Computed values

Formula	Space group	Functional	Result
Ag2 F8 Zn1	P2₁/c	DFT (r2SCAN)	nearest neighbours (Ag–F) 1.91 Å; nearest neighbours (Zn–F) 1.98 Å
In1 Nb2 Ru3	P4/mmm	DFT (r2SCAN)	nearest neighbours (Nb–Ru) 2.68 Å; nearest neighbours (Ru–In) 2.83 Å
SiTe	R-3m	r2SCAN+rVV10	nearest neighbours (Si–Te) 2.67 Å
N2 Se1 Sn1 Ti4	P6̄m2	DFT (r2SCAN)	nearest neighbours (Ti–N) 2.11 Å; nearest neighbours (Ti–Se) 2.62 Å; nearest neighbours (Ti–Sn) 2.95 Å
Na3 O6 Sr2 W1	C2/m	r2SCAN+U	nearest neighbours (W–O) 1.93 Å; nearest neighbours (Na–O) 2.37 Å; nearest neighbours (Sr–O) 2.46 Å
Al1 Pd3 Sn4 Sr2	P4̄m2	DFT (r2SCAN)	nearest neighbours (Pd–Sn) 2.67 Å; nearest neighbours (Al–Sn) 2.76 Å; nearest neighbours (Sr–Sn) 3.45 Å
Np1 Pb2 S6 Tl3	C2/m	r2SCAN+rVV10	nearest neighbours (Np–S) 2.61 Å; nearest neighbours (Pb–S) 2.94 Å; nearest neighbours (Tl–S) 3.09 Å
Eu1 F18 K2 Nb6	R3̄	DFT (r2SCAN)	nearest neighbours (Nb–F) 2.09 Å; nearest neighbours (Eu–F) 2.40 Å; nearest neighbours (K–F) 2.81 Å